ordered Sc0.6In0.2Al0.2N (space group I4mm), (110) face, t_film = 4.4 Å / PET-OMat-S (machine-learned potential) / surface energy per unit area 0.93 J/m²
Fe3NiB2 (space group Fmm2), (110) face, t_film = 5.3 Å / PBE (remark: doubtful: it includes the strain energy of another functional's geometry) / surface energy per unit area 2.61 J/m²
WPtPd (space group Imm2), (100) face, t_film = 4.1 Å / r2SCAN (remark: doubtful: it includes the strain energy of another functional's geometry) / surface energy per unit area 2.54 J/m²
Al2Cu (space group P-3m1), (10-10) surface, 7.5 Å film / PET-OMat-S (machine-learned potential) / surface energy per unit area 0.99 J/m²
β-Sn3N4 (space group P63/m), (0001) surface, 6.9 Å film / PET-OMat-S (machine-learned potential) / surface energy per unit area 1.28 J/m²
B2 nickel monoaluminide (space group Pm-3m), (101) face, t_film = 12.2 Å / PBE (remark: doubtful: it includes the strain energy of another functional's geometry) / surface energy per unit area 1.53 J/m²
VFeB2 (space group Amm2), (010) face, t_film = 7.5 Å / SevenNet-0 (machine-learned potential) / surface energy per unit area 2.95 J/m²
1T-RhTe2 (space group P-3m1), (11-20) surface, 9.8 Å film / PBE (remark: doubtful: it includes the strain energy of another functional's geometry) / surface energy per unit area 0.74 J/m²
MoFe2B4 (space group Immm), (001) face, t_film = 6.3 Å / optB86b-vdW (remark: doubtful: it includes the strain energy of another functional's geometry) / surface energy per unit area 2.86 J/m²
ordered Al0.5In0.25Ga0.25Te0.75Se0.25 (space group Immm), (010) face, t_film = 8.8 Å / LDA (remark: doubtful: it includes the strain energy of another functional's geometry) / surface energy per unit area 0.42 J/m²
GaAlNP (space group P3m1), (11-20) face, t_film = 7.0 Å / MACE-MPA-0 (machine-learned potential) / surface energy per unit area 0.53 J/m²
emplectite CuBiS2, (010) face, t_film = 9.7 Å / PBEsol / surface energy per unit area 0.41 J/m²
ordered AlP0.5As0.5 (space group Cm), (010) face, t_film = 9.9 Å / SevenNet-0 (machine-learned potential) / surface energy per unit area 0.70 J/m²
L12 ScIn3, (111) face, t_film = 5.1 Å / LDA (remark: doubtful: it includes the strain energy of another functional's geometry) / surface energy per unit area 0.92 J/m²
Li2AgAlN2 (space group Pmn2_1), (100) face, t_film = 9.7 Å / LDA (remark: doubtful: it includes the strain energy of another functional's geometry) / surface energy per unit area 0.60 J/m²
LiTi2O4 (space group Imm2), (010) face, t_film = 10.0 Å / MACE-MPA-0 (machine-learned potential) / surface energy per unit area 0.54 J/m²